Calculated properties

According to GGA-PBEsol, AlAuSe$_2$ (P$\bar{3}$m1, trigonal) (remark: without LO-TO splitting) has a top zone-centre optical mode of 299 1/cm.
At the GGA-PBE level, Cd$_2$AsCl (P3m1, trigonal) (under biaxial strain of +1.2% in the (0001) plane) (remark: without LO-TO splitting) shows a top zone-centre optical mode of 195 1/cm.
According to PET-OMat-S (machine-learned potential), NbCrPbBaO$_6$ (F$\bar{4}$3m, cubic) (remark: without LO-TO splitting) has a top zone-centre optical mode of 762 1/cm.
According to MACE-MPA-0 (machine-learned potential), Mg2YNbO6 (Cc) (remark: without LO-TO splitting) has a top zone-centre optical mode of 747 1/cm.